Calculated properties

cubic Ru9Zn7Sb8 in #225; r2SCAN; density ρ: 9.22 g/cc; energy above the convex hull of competing phases: -13 meV/atom; cohesive energy: 3.86 eV per atom; N(EF): 0.38 per eV per atom
orthorhombic NbO2Br in #62; r2SCAN+D4; formation energy per atom: -2.36 eV per atom